First-principles data

Compound, Symmetry, Theory, Result
RhPdAs, P6̄2m, DFT-r2SCAN, elastic tensor component C11 266 GPa; elastic tensor component C12 184 GPa; elastic tensor component C13 152 GPa; elastic tensor component C33 224 GPa; elastic tensor component C44 78.1 GPa
Y₂Ag₅Al₅, Pmmm, DFT-r2SCAN, elastic tensor component C44 56.2 GPa; elastic tensor component C55 57.2 GPa; elastic tensor component C66 56.7 GPa
MgCu₆Al₆, Immm, DFT-r2SCAN, elastic tensor component C11 203 GPa; elastic tensor component C12 59.6 GPa; elastic tensor component C13 83.9 GPa; elastic tensor component C22 248 GPa; elastic tensor component C23 66.3 GPa; elastic tensor component C33 210 GPa
Sr₂TmTaO₆, P2₁/c, DFT-r2SCAN, elastic tensor component C46 5.0 GPa
HfIrSi, Pnma, DFT-r2SCAN, elastic tensor component C44 137 GPa; elastic tensor component C55 139 GPa; elastic tensor component C66 131 GPa
YVF7, P21/c, r²SCAN+U, elastic tensor component C44 68.0 GPa; elastic tensor component C55 42.6 GPa; elastic tensor component C66 42.5 GPa; elastic tensor component C15 12.0 GPa; elastic tensor component C25 -22.6 GPa; elastic tensor component C35 -10.7 GPa
Ti₃Te₅, P1̄, r²SCAN+rVV10, elastic tensor component C24 10.4 GPa; elastic tensor component C25 -5.2 GPa; elastic tensor component C26 -2.5 GPa; elastic tensor component C34 0.5 GPa; elastic tensor component C35 8.7 GPa; elastic tensor component C36 -0.9 GPa
θ-Al2O3, C2/m, DFT-r2SCAN, elastic tensor component C44 82.2 GPa; elastic tensor component C55 113 GPa; elastic tensor component C66 133 GPa; elastic tensor component C15 -30.5 GPa; elastic tensor component C25 15.9 GPa; elastic tensor component C35 17.2 GPa